Computed values

Crystal & System & Theory & Remark & Result \\
\hline
atom of titanium bound to the Si termination of TiSi(210) (axes chosen so that b < c < a) & - & RPBE//rev-vdW-DF2 & the same calculation in rev-vdW-DF2 missed its lab check & formation energy against Ti(s) 1.08 eV \\
Mo(NO)* on Mo(111) & - & r2SCAN+rVV10//rev-vdW-DF2 & the same calculation in rev-vdW-DF2 missed its lab check; some starts fell apart, so it may be short-lived & formation energy referenced to solid Mo and gas-phase NH$_{3}$, H$_{2}$O and H$_{2}$ 1.24 eV \\
Si vacancy near the interface of SiO2 on 4H-SiC(11-20) & 0.7 Å into the 4H-SiC from interface 2, at a site bonded to 3 C + 1 O, Fermi level at the VBM of 4H-SiC, against Si & r2SCAN meta-GGA & one site in one model; the defect moves or rebonds away from this site; includes a wider rearrangement of the stack; not checked against measurements & formation energy of the +1 charge state 2.06 eV \\
Si(CH$_{3}$)$_{2}$(OH)* on Ru(0001) & - & RPBE//rev-vdW-DF2 & the same calculation in rev-vdW-DF2 missed its lab check & formation energy with CH$_{4}$(g), SiH$_{4}$(g), H$_{2}$O(g) and H$_{2}$(g) as reference species -0.40 eV \\
SiOH on the Si-terminated (110) surface of Mo$_{3}$Si & - & r2SCAN+rVV10//rev-vdW-DF2 & the same calculation in rev-vdW-DF2 missed its lab check & formation energy referenced to gas-phase H$_{2}$O, SiH$_{4}$ and H$_{2}$ -1.41 eV \\
adsorbed cyclo[CH(SiI)CHCHCHCH] on the Si-terminated tetragonal MoSi$_{2}$(112) surface & - & RPBE//rev-vdW-DF2 & the same calculation in rev-vdW-DF2 missed its lab check & formation energy with HI(g), SiH$_{4}$(g), CH$_{4}$(g) and H$_{2}$(g) as reference species 5.42 eV \\
atomic H adsorbed on Ni(111) & - & RPBE//rev-vdW-DF2 & the same calculation in rev-vdW-DF2 missed its lab check & ΔE$_{form}$, H$_{2}$(g) reference -0.38 eV \\
SiCl$_{2}$SiCl$_{3}$ on Co/Si-terminated CoSi(100) & - & RPBE//rev-vdW-DF2 & the same calculation in rev-vdW-DF2 missed its lab check; an adsorbate has partly split & formation energy referenced to gas-phase HCl, SiH$_{4}$ and H$_{2}$ -3.92 eV \\